Within HSE06, trigonal Li2UN2 (P-3m1) is found to have an electronic permittivity of 7.59, a refractive index of 2.75, a birefringence of 0.659, a reflectance below the gap of 0.218 and an electronic polarisability of 9.62 Å³ per formula unit.
CuGaAl4Se8 (P-42m) was studied in r²SCAN, where its electronic permittivity equals 6.22, its ionic permittivity equals 2.63, its refractive index equals 2.49, its birefringence equals 0.074, its reflectance below the gap equals 0.183 and its electronic polarisability equals 50.6 Å³ per formula unit.
Within r²SCAN, monoclinic Sr2PdSn2O8 (C2/m) is found to have an electronic permittivity of 4.17, an ionic permittivity of 5.38, a refractive index of 2.04, a birefringence of 0.343, a reflectance below the gap of 0.117 and an electronic polarisability of 23.1 Å³ per formula unit.
Within HSE06, monoclinic AgVP2O7 (P21/c) is found to have an electronic permittivity of 3.15, a refractive index of 1.78, a birefringence of 0.025, a reflectance below the gap of 0.078 and an electronic polarisability of 13.2 Å³ per formula unit.
Within r²SCAN, AgAlGeO4 (I-4) is found to have an electronic permittivity of 3.05, an ionic permittivity of 3.61, a refractive index of 1.75, a birefringence of 0.001, a reflectance below the gap of 0.074 and an electronic polarisability of 9.69 Å³ per formula unit.
Within r²SCAN, monoclinic CaLaAl3O7 (P21) is found to have an electronic permittivity of 3.13, an ionic permittivity of 8.70, a refractive index of 1.77, a birefringence of 0.011, a reflectance below the gap of 0.077 and an electronic polarisability of 15.5 Å³ per formula unit.
Ta2Co2AlSb (I-42d) was studied in HSE06, where its electronic permittivity equals 18.3, its refractive index equals 4.28, its birefringence equals 0.010, its reflectance below the gap equals 0.386 and its electronic polarisability equals 20.0 Å³ per formula unit.
Within HSE06, orthorhombic CsBiNb2O7 (Pmc21) is found to have an electronic permittivity of 4.24, a refractive index of 2.06, a birefringence of 0.145, a reflectance below the gap of 0.120 and an electronic polarisability of 21.3 Å³ per formula unit.